First-principles data

RbK2Al3F12 (R-3m) by r2SCAN -> electrons per atom (filled shells, Rb 4p) 5.9, band centre from the valence band top (filled shells, Rb 4p) -6.17 eV, electrons per atom (filled shells, K 3p) 6.0, band centre from the valence band top (filled shells, K 3p) -9.70 eV, electrons per atom (filled shells, Al 3p) 0.5, band centre from the valence band top (filled shells, Al 3p) -3.50 eV
AuSiTe (C2/m) by r²SCAN+rVV10 -> electrons per atom (filled shells, Au 5d) 9.6, band centre from the Fermi level (filled shells, Au 5d) -5.13 eV, electrons per atom (filled shells, Si 3p) 2.8, band centre from the Fermi level (filled shells, Si 3p) -4.48 eV, electrons per atom (filled shells, Te 5s) 1.9, band centre from the Fermi level (filled shells, Te 5s) -11.61 eV
Sc2Ag3In3 (Pmmm) by r2SCAN -> electrons per atom (filled shells, Sc 3d) 1.9, band centre from the Fermi level (filled shells, Sc 3d) -1.58 eV, electrons per atom (filled shells, Ag 4d) 9.8, band centre from the Fermi level (filled shells, Ag 4d) -4.99 eV, electrons per atom (filled shells, In 5s) 1.2, band centre from the Fermi level (filled shells, In 5s) -5.65 eV
CaLaBiTe (R3m) by r²SCAN+rVV10 -> electrons per atom (filled shells, La 5d) 1.9, electrons per atom (filled shells, La 4f) 0.2, band centre from the valence band top (filled shells, La 4f) -1.15 eV, electrons per atom (filled shells, Bi 6s) 1.7, band centre from the valence band top (filled shells, Bi 6s) -9.81 eV, electrons per atom (filled shells, Bi 6p) 4.2
Ba3ScRhO6 (R-3c) by r2SCAN -> electrons per atom (filled shells, Ba 5p) 5.8, band centre from the valence band top (filled shells, Ba 5p) -11.78 eV, electrons per atom (filled shells, Sc 3d) 1.2, band centre from the valence band top (filled shells, Sc 3d) -3.14 eV, electrons per atom (filled shells, Rh 4d) 7.3, band centre from the valence band top (filled shells, Rh 4d) -2.24 eV
SrPt5As2 (Immm) by r2SCAN -> electrons per atom (filled shells, Pt 5d) 9.0, band centre from the Fermi level (filled shells, Pt 5d) -3.51 eV, electrons per atom (filled shells, As 4s) 1.6, band centre from the Fermi level (filled shells, As 4s) -12.54 eV, electrons per atom (filled shells, As 4p) 3.6, band centre from the Fermi level (filled shells, As 4p) -5.40 eV
Cs4NaCe3Se8 (R-3m) by r²SCAN+rVV10 -> electrons per atom (filled shells, Cs 5p) 6.0, band centre from the Fermi level (filled shells, Cs 5p) -8.84 eV, electrons per atom (filled shells, Ce 5d) 2.0, electrons per atom (filled shells, Ce 4f) 1.0, band centre from the Fermi level (filled shells, Ce 4f) -0.96 eV, electrons per atom (filled shells, Se 4p) 4.8
BeCdSi2As4 (I-4) by r2SCAN -> electrons per atom (filled shells, Cd 4d) 10, band centre from the valence band top (filled shells, Cd 4d) -8.41 eV, electrons per atom (filled shells, Si 3p) 2.4, electrons per atom (filled shells, As 4s) 1.5, band centre from the valence band top (filled shells, As 4s) -11.08 eV, electrons per atom (filled shells, As 4p) 3.8
LaTaNbGe2 (I-4m2) by r2SCAN -> electrons per atom (filled shells, Nb 4d) 4.3, band centre from the Fermi level (filled shells, Nb 4d) -1.99 eV, electrons per atom (filled shells, Ge 4s) 1.3, band centre from the Fermi level (filled shells, Ge 4s) -9.06 eV, electrons per atom (filled shells, Ge 4p) 2.9, band centre from the Fermi level (filled shells, Ge 4p) -2.95 eV
AuScS2 (P2/c) by r2SCAN -> electrons per atom (filled shells, Au 5d) 9.6, band centre from the valence band top (filled shells, Au 5d) -2.86 eV, electrons per atom (filled shells, Sc 3d) 1.6, electrons per atom (filled shells, S 3p) 4.8, band centre from the valence band top (filled shells, S 3p) -2.96 eV
KEu(NH2)3 (P21/c) by r2SCAN -> electrons per atom (filled shells, K 3p) 5.9, band centre from the Fermi level (filled shells, K 3p) -16.37 eV, electrons per atom (filled shells, Eu 5d) 0.9, band centre from the Fermi level (filled shells, Eu 5d) -5.17 eV, electrons per atom (filled shells, Eu 4f) 6.9, band centre from the Fermi level (filled shells, Eu 4f) -0.29 eV
Heusler Rh2MnGe (Fm-3m) by r2SCAN -> electrons per atom (filled shells, Ge 4p) 2.9, band centre from the Fermi level (filled shells, Ge 4p) -4.93 eV
AgAu7Zn2 (I4/mmm) by r2SCAN -> electrons per atom (filled shells, Ag 4d) 9.9, band centre from the Fermi level (filled shells, Ag 4d) -4.56 eV, electrons per atom (filled shells, Au 5d) 9.8, band centre from the Fermi level (filled shells, Au 5d) -4.53 eV, electrons per atom (filled shells, Zn 3d) 10, band centre from the Fermi level (filled shells, Zn 3d) -7.61 eV
CuCrRuO6 (Cc) by r²SCAN+U -> electrons per atom (filled shells, O 2p) 4.8, band centre from the valence band top (filled shells, O 2p) -3.78 eV
RhAuSb4 (P21/c) by r2SCAN -> electrons per atom (filled shells, Sb 5p) 3.3, band centre from the Fermi level (filled shells, Sb 5p) -3.13 eV
C4H8N2O2 (Pbca) by r²SCAN+rVV10 -> electrons per atom (filled shells, C 2p) 2.6, band centre from the valence band top (filled shells, C 2p) -5.54 eV, electrons per atom (filled shells, H 1s) 0.7, band centre from the valence band top (filled shells, H 1s) -5.98 eV, electrons per atom (filled shells, O 2p) 4.7, band centre from the valence band top (filled shells, O 2p) -3.00 eV